ZrV2B2 (I4/mmm), (100) surface, 8.5 Å film by HSE06 (remark: doubtful: it includes the strain energy of another functional's geometry) -> γ_surf 3.36 J m-2
Mg3N2 (R-3c), (11-20) surface, 5.4 Å film by BEEF-vdW (remark: doubtful: it includes the strain energy of another functional's geometry) -> γ_surf 1.53 J m-2
CaSn2Te3 (No. 71), (001) surface plane, 13.4 Å film by LDA (remark: doubtful: it includes the strain energy of another functional's geometry) -> γ_surf 0.53 J m-2
Ta4Mo (No. 139), (001) surface plane, 8.2 Å film by rMS-RPBEl (remark: doubtful: it includes the strain energy of another functional's geometry) -> γ_surf 2.94 J m-2
Y2CoAl (No. 123), (110) surface plane, 4.8 Å film by PET-OMat-S (machine-learned potential) -> γ_surf 1.00 J m-2
Li2NiIn (No. 216), (110) surface plane, 10.8 Å film by WC (remark: doubtful: it includes the strain energy of another functional's geometry) -> γ_surf 0.98 J m-2
MgW4Ir5 (No. 123), (110) surface plane, 7.9 Å film by PET-OMAD-S (machine-learned potential) -> γ_surf 3.16 J m-2
ordered Hf0.8Zr0.2Co (No. 123), (101) surface plane, 9.2 Å film by PBEsol -> γ_surf 2.46 J m-2
La2NBi (No. 129), (100) surface plane, 11.9 Å film by PBEsol -> γ_surf 0.90 J m-2
Y4Ga2O (No. 139), (100) surface plane, 11.2 Å film by LDA (remark: doubtful: it includes the strain energy of another functional's geometry) -> γ_surf 1.24 J m-2
Rh4Ni (No. 71), (001) surface plane, 13.2 Å film by r2SCAN -> γ_surf 2.57 J m-2
Co3Ni3Cu (P63/m), (0001) surface, 10.0 Å film by MACE-MPA-0 (machine-learned potential) -> γ_surf 2.00 J m-2
Au2Cu3 (No. 166), (0001) surface plane, 7.1 Å film by PBEsol -> γ_surf 1.43 J m-2; vs experiment: Cu0.6Au0.4 (alloy): mean surface energy = 0.93 J/m² (1123 K)
Hf6PtTe2 (No. 189), (10-10) surface plane, 6.6 Å film by PBEsol -> γ_surf 1.39 J m-2
MgSi2O5 (No. 63), (001) surface plane, 19.2 Å film by r2SCAN+D3(BJ)-ATM -> γ_surf 1.08 J m-2
TiSiGe (No. 43), (010) surface plane, 4.3 Å film by LDA (remark: doubtful: it includes the strain energy of another functional's geometry) -> γ_surf 1.86 J m-2